Computed values

clean Ge(111)-2×2 with adatoms, reaction GeH3C4H9(g) → GeH2C4H9* + H* (dissociative adsorption; GeH2C4H9 goes to the Ge adatom and H to the Ge rest atom) at an adatom and the nearest rest atom (bare Ge and bare Ge), 1.66 nm² cell / r²SCAN+rVV10 / change in activation energy on including ZPE, with the adsorbed state as the initial state -0.11 eV / ZPE correction to the apparent activation barrier, measured from the separated reactants -0.11 eV / ZPE(adsorbed state before reaction) − ZPE(separated reactants) 0.00 eV / ZPE correction to the reaction energy, separated reactants → product 0.01 eV
otherwise H-covered 3C-SiC(001)-2×1, reaction SiCl3CH3(g) → SiCl2CH3* + Cl* (dissociative adsorption) at the two atoms of one dimer (bare Si and bare Si), 1.52 nm² cell / r²SCAN+rVV10 / change in activation energy on including ZPE, with the adsorbed state as the initial state 0.01 eV / ZPE correction to the apparent activation barrier, measured from the separated reactants 0.03 eV / ZPE(adsorbed state before reaction) − ZPE(separated reactants) 0.02 eV / ZPE correction to the reaction energy, separated reactants → product 0.07 eV
diamond(111) with one H on each top C atom, etch step (*C)2CH2 → the surface without it + CH2(g) (CH2 leaving; once the site has reacted with 1 H2), lateral cell size: 0.88 nm² / r²SCAN+rVV10 / zero-point correction to the activation barrier -0.30 eV / ZPE correction to the reaction energy, separated products -0.40 eV
hydroxylated α-Al2O3(0001) surface with 15.3 nm⁻² of bridging OH, reaction O-H* + GeCl4 → O-GeCl3* + HCl (first ligand exchange), computational cell spanning 1.37 nm^2 / r²SCAN+rVV10 / change in zero-point energy from the adsorbed initial state to the transition state -0.03 eV / ZPE(TS) − ZPE(separated reactants) -0.01 eV / change in zero-point energy upon adsorption, before any reaction 0.01 eV / ΔZPE (separated reactants → separated products) -0.13 eV
otherwise hydrogen-covered (0001) surface of AlN in its (2 × 2) reconstruction with nitrogen adatoms, reaction SiH3* + H* → SiH4(g) (recombinative desorption) at an adatom and the nearest rest atom (N-SiH3 and Al-H), 1.00 nm² simulation cell / r²SCAN+rVV10 / zero-point correction to the activation barrier -0.01 eV / ZPE correction to the reaction energy, with separated products as the final state -0.04 eV
GaSb (110) surface, otherwise clean, reaction AsH2C(CH3)3(g) + Cl* → AsHC(CH3)3* + HCl(g) (exchange with a surface group; the molecule's H atom bonds to the surface group's Cl atom, and the rest of the molecule stays on the surface) at a surface Ga atom, adjacent Sb-H group, surface supercell of 1.58 nm² / r²SCAN+rVV10 / change in activation energy on including ZPE, with the adsorbed state as the initial state -0.05 eV / ZPE correction to the apparent activation barrier, measured from the separated reactants -0.03 eV / ZPE(adsorbed state before reaction) − ZPE(separated reactants) 0.02 eV / ΔZPE of reaction (separated reactants → separated products) -0.06 eV
InF3(01-12) surface, ligand transfer F* + SiCl4 → Cl* + SiFCl3, which hands Cl to a top In atom (originally bonded to 6 F; already with 2 Cl in place of as many F), in-plane supercell area: 1.17 nm2 / r²SCAN+rVV10 (remark: the saddle covers only a later part of the step) / ZPE(TS) − ZPE(adsorbed state) -0.01 eV / zero-point vibrational energy correction to the TS energy, with separated reactants as the zero of energy 0.02 eV
NH2/NH-terminated β-Si3N4(0001) (6.0 NH2/nm², 6.0 NH/nm²), etch step (*N)2(*NH)SiCl + Cl2(g) → (*N)(*NH)SiCl2 + *NCl (Cl2 breaking the Si-N back bond (to *N)), lateral cell size: 1.50 nm² / r²SCAN+rVV10 / ΔE_ZPE, adsorbed reactant to TS -0.04 eV / change in zero-point energy from the separated reactants to the transition state -0.01 eV / ΔE_ZPE of adsorption into the pre-reaction state 0.03 eV / zero-point energy correction to the reaction energy relative to the separated reactants -0.01 eV
Re(0001) with a terrace Cl density of 5.7 per nm², etch step *ReO3 + *Cl → ReO3Cl(g) (the Re is an adatom, and takes Cl from the terrace), in-plane supercell area: 1.05 nm2 / r²SCAN+rVV10 / zero-point correction to the activation barrier -0.01 eV / ZPE correction to ΔEr to the separated products -0.01 eV
amorphous Si2N2O surface with 1.7 NH2/nm², 3.4 OH/nm² and 3.4 NH/nm², etch step (*N)(*O)2SiF + HF(g) → (*N)(*O)SiF2 + *OH (HF breaking the Si-O back bond), at the reacting Si, whose initial neighbours F, O, O and N sit at 1.59, 1.62, 1.62 and 1.70 Å, with cleavage of the 1.62 Å bond, lateral cell area 1.18 nm² / r²SCAN+rVV10 (remark: one patch of a glass that a learned potential made; one site of one small amorphous model; the surface is metastable, as it has a lower form) / ΔE_ZPE, adsorbed reactant to TS -0.04 eV / change in zero-point energy from the separated reactants to the transition state 0.03 eV / ΔE_ZPE of adsorption into the pre-reaction state 0.07 eV
clean Si(001)-2×1, strained by −1.5% in its plane, reaction Bi (adatom) + Si (top layer) → Bi (top layer) + Si (adatom) (an adatom's exchange into the top layer), 2.29 nm² cell / r²SCAN+rVV10 (remark: a structure isn't fully relaxed; its electronic state is in doubt) / zero-point correction to the activation barrier -0.03 eV
pristine GaAs(110), etch step (*As)2(*AsBr)GaBr → the surface without it + GaBr(g) (GaBr leaving; once the site has reacted with 1 Br2), lateral cell size: 1.35 nm² / r²SCAN+rVV10 (remark: a structure isn't fully relaxed; it's only for a move to another site; the saddle may be that of another motion) / zero-point correction to the activation barrier -0.05 eV
bare Co(0001), reaction TiCl4 → TiCl3* + Cl* (dissociative adsorption), 0.84 nm² cell / r²SCAN+rVV10 / change in activation energy on including ZPE, with the adsorbed state as the initial state -0.01 eV / ZPE correction to the apparent activation barrier, measured from the separated reactants -0.01 eV / ZPE(adsorbed state before reaction) − ZPE(separated reactants) 0.00 eV / ZPE correction to the reaction energy, separated reactants → product -0.01 eV
Si0.5Ge0.5(100)-(2×1):H (one H per dimer atom), etch step (*Ge)2(*SiH)Ge• + IF5(g) → (*Ge)2(*SiH)GeF + IF4(g) (the dangling bond taking F from IF5), lateral cell size: 1.22 nm² / r²SCAN+rVV10 (remark: one random arrangement of the alloy) / ΔE_ZPE, adsorbed reactant to TS -0.06 eV / change in zero-point energy from the separated reactants to the transition state -0.05 eV / ΔE_ZPE of adsorption into the pre-reaction state 0.01 eV